[DD-PBE0 on HSE06 geometries] Si (elemental silicon), complex of substitutional zinc and substitutional germanium (Zn_Si–Ge_Si), charge +1, spin 3/2, about C3v symmetry, nucleus: Si with 3 Si at 2.34 Å and 1 Zn at 2.44 Å, 2.44 Å from the atom with the most spin, mean of 3 alike (remark: the ground state is unsure; probably depends on the cell's size; sensitive to the k-mesh; the isotropic part lacks core polarization): isotropic part of the ²⁹Si hyperfine tensor = -14.1 MHz, ²⁹Si anisotropic HFCC A_aniso (A∥ = A_iso + 2A_aniso) = -8.15 MHz